First-principles data

| Compound | Symmetry | Case | Method | Remark | Result |
|---|---|---|---|---|---|
| pristine Cu(111) | - | reaction RuCp2 → C10H9Ru* + H* (by C-H scission; RuCp2 = bis(cyclopentadienyl)ruthenium), 0.88 nm² periodic slab model | r2SCAN+rVV10 | not checked against measurements | E(adsorbed products) − E(separated reactants), with the surface annealed -0.73 eV |
| Hf-for-Al substitution at the (21-30) 180° domain wall of wurtzite-structure AlN | - | kinked IDB*, kink spacing 2½ cells, migrating by kink motion, charge state +1, one defect per 123 Å² of wall | r2SCAN on r2SCAN+rVV10 geometries | not checked against measurements | domain-wall motion barrier without the defect, for the same wall area 1.519 eV |
| clean CoSi2(111) with the surface stacking sequence Si/Co/Si | - | Zr atom (bonded to 4 N, and to 3 Co of the surface) of intact adsorbed Zr(NEtMe)4, adsorbed at a surface density of 0.91 × 10¹⁴ per cm² | r2SCAN ΔSCF on r2SCAN+rVV10 geometries | not checked against measurements; less sure for a transition metal in a compound | core-level Zr 3d5/2 binding-energy shift (relative to Zr bonded to 4 N in gaseous Zr(NEtMe)4, after adding the adsorbate-free surface's work function) 0.64 eV; initial-state part of the Zr 3d5/2 shift (relative to Zr bonded to 4 N in gaseous Zr(NEtMe)4, after adding the adsorbate-free surface's work function) 3.18 eV; final-state (screening) part of the Zr 3d5/2 shift (relative to Zr bonded to 4 N in gaseous Zr(NEtMe)4, after adding the adsorbate-free surface's work function) -2.54 eV |
| layered hexagonal GaN co-doped with 12.5 cat% Zn and 12.5 cat% Zr, held flat | - | unstressed, disorder represented by a single Ga36Zn6Zr6N48 quasirandom cell | r2SCAN+rVV10 | - | volume per cation site 23.20 Å3; axial ratio 1.402 |
| the gas-phase dissociative ionization e⁻ + CuCl(CNMe) → Cu(CNMe) + Cl⁺ + 2 e⁻ | - | CNMe: methyl isocyanide | PBE0-D3(BJ)//ωB97X-D3(BJ) | not checked against measurements | E_th (thermochemical, 0 K) 18.16 eV |
| gas-phase unimolecular decomposition of the CF3CF2CHF2 cation to CHF2CFCF3 + F⁺ | - | parent molecule: 1,1,1,2,2,3,3-heptafluoropropane | ωB97M-V//ωB97X-D3(BJ) | not checked against measurements | dissociation energy at 0 K 10.69 eV |
| MgAl2O4 spinel | Fd-3m, cubic | Cr-on-Al substitution | r2SCAN | - | Bader charge on Cr for defect charge state q = +2 2.23 e; Bader charge on Cr for defect charge state q = +1 2.09 e; Bader charge on Cr for defect charge state q = 0 1.83 e; Bader charge on Cr for defect charge state q = -1 1.42 e |
| CF2C(O)O adsorbed on Ir(111) | - | - | optB88-vdW//rev-vdW-DF2 | the same calculation in rev-vdW-DF2 missed its lab check | formation energy referenced to gas-phase H2O, CH4, HF and H2 3.84 eV |